Compound & Space group & Functional & Result \\
\hline
hexagonal PdNi$_5$ intermetallic & P$\bar{6}$2m, hexagonal & DFT-r2SCAN & density of states within about 0.2 eV of the Fermi level 1.455 states/eV per atom; spin polarisation near the Fermi level -81.79 %; largest spin moment on one atom 0.768 μB \\
rhombohedral F$_6$SbTl$_3$ & R3, rhombohedral & SevenNet-l3i5 (machine-learned potential) & lowest optical phonon at the zone centre (negative if imaginary) 36.05 cm⁻¹ \\
orthorhombic Pd$_5$Hf intermetallic & Cmmm, orthorhombic & DFT-r2SCAN & density of states within about 0.2 eV of the Fermi level 0.365 states/eV per atom \\
monoclinic C$_6$H$_{16}$I$_2$N$_2$Pd & C2/c, monoclinic & rVV10 & calculated band gap 1.49 eV \\